Calculated properties

Calculations on the calcium-fluorine pair (Ca$_{\mathrm{Y}}$–F$_{\mathrm{O}}$) in cubic Y$_2$O$_3$ (charge +1, spin 1/2, on the Y site with 6 O at a mean 2.28 Å, about C1 symmetry, nucleus: O with 4 Y at 2.26 to 2.34 Å, 2.86 Å from the atom with the most spin) with HSE06 yield a p-orbital spin population in the atom's PAW sphere of 0.051 electrons.